{"compound": "Pd2SSe2Te", "space_group": "P2_1", "system": "(100) facet, slab thickness = 12.2 Å", "method": "rev-vdW-DF2", "work function Φ [eV]": 4.37}
{"compound": "theta-manganese mononitride", "space_group": "I4/mmm", "system": "Cd(Mn), site fraction 1/16", "method": "HSE06", "substitution energy E_sub [eV]": 2.87}
{"compound": "Au15Pt", "space_group": "P-6m2", "system": "V(Au)^0 (site 4 of 5), 32-atom simulation cell", "method": "r2SCAN", "mean outward relaxation of the nearest neighbours around the defect [Å]": -0.043, "maximum host-atom displacement [Å]": 0.123}
{"compound": "Ti2NbAl9", "space_group": "C2/m", "system": "Ga substituting for Al (site 2 of 5), 1 in 27", "method": "SCAN", "density of states within about 0.4 eV of the Fermi energy [states/eV per atom]": 0.340}
{"compound": "enargite-type Cu3S4Sb", "system": "Cr(Cu) (site 1 of 2), site fraction 1/12", "method": "PBEsol", "substitution energy E_sub [eV]": -0.52}
{"compound": "C2GaNb4P", "space_group": "P-6m2", "system": "Li(Ga), site fraction 1/4", "method": "PBEsol", "substitution energy E_sub [eV]": 1.39}
{"compound": "Br2Cl4PdTl2", "space_group": "I4/mmm", "system": "Al(Tl), site fraction 1/8", "method": "DD-r2SCANH", "theoretical HOMO-LUMO gap [eV]": 1.210}
{"compound": "Au2Ga2SnSr", "space_group": "P-3m1", "method": "PBEsol", "bulk modulus B0 [GPa]": 62}